DFT results

compound & symmetry & system & functional & remark & axial ⁹¹Zr hyperfine coupling b (A∥ = a + 2b) [MHz] \\
\hline
monoclinic ZrO2 & #14 & scandium–carbon defect pair (ScZr–CO), charge 0, spin 1/2, on the O site with 3 Zr at a mean 2.09 Å, about C1 symmetry, nucleus: Zr with 6 O at 2.04 to 2.34 Å and 1 C at 2.41 Å, 2.41 Å from the atom with the most spin & DD-PBE0 on HSE06 geometries & this charge is never the stable one; the isotropic part lacks core polarization & -4.02 \\